First-principles data

## β-Ga2O3 (C2/m), Mg on Ga's site next to Zn on Ga's site, charge -1, spin 1/2, on the Ga site with 4 O at a mean 1.84 Å and the Ga site with 6 O at a mean 2.00 Å, about C1 symmetry, nucleus: Ga with 4 O at 1.83 to 1.87 Å, 3.36 Å from the atom with the most spin
r2SCAN on HSE06 geometries results
remark: the isotropic part lacks core polarization; in a test radical the isotropic part was over 25% off the all-electron value
isotropic ⁶⁹Ga hyperfine coupling a: -19.6 MHz
axial ⁶⁹Ga hyperfine coupling b (A∥ = a + 2b): 0.57 MHz